- BaZnIn₄ (110) (No. 63), 13.5 Å thick film: DFT-HSE06 theoretical band gap 0.00 eV